Computed values

With RPBE on r2SCAN geometries, we obtain for an extra Ge atom in amorphous W2N (relaxed from the largest voids, mean over sites) (remark: not checked against measurements; a learned potential made the glass; the glass settled further at some sites) a solution energy (against bulk Ge) of 0.78 eV.

With PBEsol on r2SCAN geometries, we obtain for Co on C's site in Ta2C [P-3m1] (remark: not checked against measurements) a solution energy (against bulk Co and diamond) of 5.70 eV.

With PBEsol on r2SCAN geometries, we obtain for an added Ga atom in a-SiN:H (H content 20 at.%) (charge state +2, E_F at midgap, averaged over the lowest-energy site of each cell) (remark: not checked against measurements; the glass is a bond-switching model; charge or spin leaves the guest in some cells; the guest binds to a flaw of the glass in some cells) a solution energy (against bulk Ga) of 3.03 eV and a solution energy (against a free Ga atom) of -0.04 eV.

Calculations on He at a vacancy trap site in cubic Cu [Fm-3m, no. 225] (He adjacent to 12 Cu, incl. vacancy formation, μ_He from He(g)) with DFT-r2SCAN (remark: not checked against measurements) yield a solution energy (without zero-point energy) of 2.73 eV and a solution energy (with zero-point energy) of 2.80 eV.

With RPBE on r2SCAN geometries, we obtain for interstitial Si in amorphous Ta4N (initially placed in the largest voids and relaxed, averaged over sites) (remark: not checked against measurements; a learned potential made the glass) a solution energy (against bulk Si) of -1.25 eV.

With PBE0-D3(BJ) on r2SCAN+rVV10 geometries, we obtain for one N2 molecule in amorphous SiO2 of ordinary density, built by bond switching (at one cell's lowest site, centred 3.25 Å from the nearest atom of the undisturbed glass, closest contact N to O 3.13 Å) (remark: not checked against measurements; the glass is a bond-switching model) a solution energy (from the free gas, negative if bound) of -0.30 eV.

Calculations on a Ti-for-Hf substitution in cubic HfN [Fm-3m, no. 225] with optB86b-vdW on r2SCAN geometries (remark: not checked against measurements) yield a solution energy (against bulk Ti and bulk Hf) of 0.02 eV.

With r2SCAN+rVV10 on r2SCAN geometries, we obtain for an extra Zn atom in amorphous ZrO2 (charge 0, mean over cells' lowest sites) (remark: not checked against measurements; a learned potential made the glass; charge or spin leaves the guest in some cells) a solution energy (against bulk Zn) of 1.32 eV and a solution energy (against a free Zn atom) of -0.36 eV.

Calculations on La interstitial in carbon-doped oxide (SiCOH) with CH3:Si = 2:3 (net charge 0, mean of per-cell minimum-energy sites) with HSE06 on r2SCAN geometries (remark: not checked against measurements; the glass is a bond-switching model) yield a solution energy (against a free La atom) of -2.65 eV.

Calculations on an extra K atom in amorphous sp²-bonded BN (charge state +1, E_F at midgap, averaged over the lowest-energy site of each cell) with DD-PBE0 on r2SCAN geometries (remark: not checked against measurements; the glass is a bond-switching model; the guest binds to a flaw of the glass in some cells; the glass settled further in some cells) yield a solution energy (against a free K atom) of -2.85 eV.

With HSE06 on r2SCAN geometries, we obtain for interstitial Li in amorphous MgAl2O4 (charge state +1, E_F at midgap, averaged over the lowest-energy site of each cell) (remark: not checked against measurements; a learned potential made the glass) a solution energy (against a free Li atom) of -3.78 eV.

With DD-PBE0 on r2SCAN geometries, we obtain for an excess Al atom dissolved in porous OSG (SiCOH) at two methyl groups per three Si (charge state +1, E_F at midgap, averaged over the lowest-energy site of each cell) (remark: not checked against measurements; the glass is a bond-switching model) a solution energy (against a free Al atom) of -3.53 eV.